Simulation summary

- L12 ScIn3, (110) face, top layer a half layer of ScIn, then 2 In: r2SCAN isotropic surface stress f (tensile positive) 1.9 N/m
- 2-MnP4, Se_P, Wyckoff position 2i (0.3, 0.65, 0.42): r2SCAN with HSE06 band edges (remark: further charges may be stable) transition level ε(+1/0) measured from the VBM 1.11 eV, transition level ε(+1/0) measured down from the CBM 0.42 eV
- Ba2P2TeO9 in P-1, triclinic, N_O, Wyckoff 2i, x = 0.47, y = 0.7, z = 0.81, growth conditions giving the defect its lowest formation energy: r2SCAN with HSE06 band edges formation energy in the +1 charge state with the Fermi level at the valence band maximum 3.01 eV, formation energy in the 0 charge state with the Fermi level at the valence band maximum 3.99 eV, formation energy in the -1 charge state with the Fermi level at the valence band maximum 5.60 eV
- A15 Mo3Ge, (110) face, top layer a half layer of Ge, then Mo: r2SCAN change in distance of the outermost Ge atoms from the slab midplane on relaxation -0.12 Å
- CsNaTe in P4/nmm, tetragonal, F_Te: HSE06 transition level ε(+1/0) measured from the VBM 2.27 eV, transition level ε(+1/0) measured down from the CBM 0.63 eV
- thortveitite (Sc2Si2O7): r2SCAN formation energy -3.44 eV atom⁻¹
- LaYPt2Ga2 in P-3m1, trigonal, (10-10) face, top layer PtGa, then PtGa: r2SCAN WF 4.32 eV
- MoFe2P12 in Pbcn, orthorhombic, Ge_P, position 8d, fractional coordinates 0.17, 0.02, 0.8, growth limit with the lowest E_form for this defect: r2SCAN with HSE06 band edges formation energy in the 0 charge state with the Fermi level at the valence band maximum 1.05 eV, formation energy in the -1 charge state with the Fermi level at the valence band maximum 1.09 eV
- Na2PbI4 in Cmmm, orthorhombic, I_i, at the allowed chemical potentials that minimize its formation energy: r2SCAN+rVV10 with HSE06 band edges defect formation energy with E_F halfway between the VBM and CBM 2.71 eV
- K2LiAlP2 in Ibam, orthorhombic, Va_P: DD-RSH-CAM (remark: further charges may be stable) transition level ε(+3/+2) measured from the VBM 0.13 eV, transition level ε(+3/+2) measured down from the CBM 2.99 eV, transition level ε(+2/+1) measured from the VBM 0.61 eV, transition level ε(+2/+1) measured down from the CBM 2.50 eV, transition level ε(+1/0) measured from the VBM 2.08 eV, transition level ε(+1/0) measured down from the CBM 1.03 eV
- baddeleyite-type HfO2, Al_Hf-Si_Hf pair: PBE0 (remark: some electrons of Al_Hf–Si_Hf(-3) may be the host's own; some electrons of Si_Hf(-2) may be the host's own) binding energy E_b for Al_Hf[−1] + Si_Hf[−2] ⇌ (Al_Hf-Si_Hf)[−3] (energy cost of separating the pair) 0.05 eV
- Cu2MgSiSe3S in Pmn21, orthorhombic, substitutionally disordered alloy: HSE06 calculated band gap in the presence of spin-orbit coupling 2.32 eV, calculated E_g bowing factor 0.10 eV
- TaW8Mo3 in C2/m, monoclinic, (001) face, top layer W2Mo, then W2Mo and TaW2 and, on the other side, top layer W2Mo, then TaW2: r2SCAN average surface energy of the two slab faces 3.39 J m⁻², mean direction-averaged surface stress (tensile positive) 4.1 N/m
- β-TeO2 in Pbca, orthorhombic, (106) face, top layer 0.5 O (out of TeO), then Te0.5O0.5 (out of TeO2), a half layer of O, 0.5 O (out of TeO2), 0.5 Te (out of TeO), a half layer of TeO, a half layer of TeO2, a half layer of O, a half layer of O, a half layer of TeO2, a half layer of TeO, Te0.5O (out of TeO), TeO1.5 (out of TeO2), O, a half layer of O, Te0.5O1.5 (out of TeO2), TeO0.5 (out of TeO) and TeO: r2SCAN+rVV10 specific surface energy 0.34 J m⁻²
- cubic BN, S_N-Va_N pair: PBE0 (remark: S_N–v_N can rearrange into a lower defect) transition level ε(+2/+1) measured from the VBM 3.67 eV
- ordered Hg0.25Zn0.75Se in Pmn21, orthorhombic, (110) face, top layer Se, then Zn and Se: r2SCAN+rVV10 specific surface energy 0.48 J m⁻²